First-principles data

Q: What does r2SCAN meta-GGA give for an O atom (bonded to 2 Ga and 1 Zn; 3.77 Å from the defect) at an O vacancy holding one H (charge -1; as H on metal; the missing O was bonded to 1 Ga and 2 Zn; nearest metals Zn at 1.9 Å, Ga at 2.0 Å, Zn at 2.1 Å, Ga at 2.6 Å and Zn at 2.9 Å) in InGaZnO4 with an amorphous structure (remark: such values missed their lab check; a learned potential made the glass; metals trap two of the electrons, and in HSE06 such forms are almost never as stable as charge +1; includes a lasting rearrangement of the glass)?
A: The C_Q(¹⁷O) is 5.27 MHz and the EFG asymmetry parameter η is 0.05.